Calculated properties

## Sn4TeS3 (Pm-3m), (210) surface
r²SCAN+rVV10 results
remark: perhaps lowered by a distortion
specific surface energy: 0.2 J m-2